First-principles data

crystal; case; functional; result
neutral Zn atom interacting with a neutral Xe atom in vacuum; spin treatment: unrestricted, state: lowest found; scalar-relativistic r2SCAN; "mean-square total spin ⟨S²⟩ at a distance of 3.5 Å 0.00; mean-square total spin ⟨S²⟩ at a distance of 3.75 Å 0.00"
free pair of neutral tellurium atoms; spin treatment: unrestricted, state: lowest found; scalar-relativistic r2SCAN; mean-square total spin ⟨S²⟩ at a distance of 2.4 Å 2.01